First-principles data

Within DD-PBE0 on HSE06 geometries, the Al_Zr-Va_O complex in monoclinic ZrO2 (charge 0, spin 1/2, on the O site with 3 Zr at a mean 2.09 Å, about C1 symmetry, nucleus: Zr with 6 O at 2.04 to 2.26 Å, with the most spin) (remark: hardly checked against measurements for such a metal; the orbital term is left out, and may be large; the isotropic part lacks core polarization) is found to have an axial ⁹¹Zr hyperfine coupling b (A∥ = a + 2b) of -15.2 MHz.
The La_Hf-Ti_Hf complex in HfZrO4 (space group #7) (polar orthorhombic phase, Hf and Zr in alternate (001) planes, charge 0, spin 1/2, about C1 symmetry, nucleus: Zr with 7 O at 2.03 to 2.29 Å, 2.26 Å from the atom with the most spin) was studied in PBEsol on HSE06 geometries (remark: hardly checked against measurements for such a metal; a lower, rearranged state exists; the isotropic part lacks core polarization), where its axial ⁹¹Zr hyperfine coupling b (A∥ = a + 2b) equals -0.44 MHz.